{"compound": "clean Cu(111) surface", "system": "surface Cu atom (bonded to 9 Cu, and to Si of the adsorbate; level with the adsorbate-free surface's top heavy atom; Cu-Cu 2.48 to 2.56 Å, Cu-adsorbate Si 2.53 Å; one of 2 alike) beside reacted Si2H6 (split into 2 × SiH3 (on Cu)), coverage 1.14 per nm²", "method": "r²SCAN on r²SCAN+rVV10 geometries", "remark": "other products may be lower", "Bader charge of Cu (ground state) [e]": 0.01, "Bader charge of Cu (with the core hole, counting its charge) [e]": 0.51}